Simulation summary

TiPbSe (space group P4/nmm, no. 129) was studied in GGA-PBEsol, where its V/N equals 21.3 A^3/atom.